Simulation summary

At the r2SCAN on r2SCAN+rVV10 geometries level, the reaction La-O + H2O → La-OH + H-O of one molecule with one La-O bond in amorphous La2O3 (at one 2.45 Å bond picked for a low transition state, with the attacked La bonded to 6 O, and the leaving O to 4 La at angles of 91°, 102° and 152° to the bond) (remark: barely checked against measurements; a learned potential made the glass; other bonds change too; probably about 0.2 eV too low, to judge by coupled cluster on molecules; the search is unsure in glasses with a metal; the attacked bond doesn't fully break) shows a transition-state energy (relative to the free gas and the empty glass) of -1.21 eV.
At the r2SCAN+rVV10 level, the reaction Ge-O + HCl → Ge-Cl + H-O of one molecule with one Ge-O bond in amorphous phase of GeO2 (at a typical Ge–O–Ge linkage of 126°, breaking bond 1.75 Å, target Ge bonded to 4 O, leaving O to 2 Ge) (remark: barely checked against measurements; a learned potential made the glass; probably about 0.2 eV too low, to judge by coupled cluster on molecules; the highest of 2 saddles) shows a transition-state energy (relative to the free gas and the empty glass) of 0.64 eV and an activation barrier (from the molecule's lowest state beside the bond) of 1.02 eV.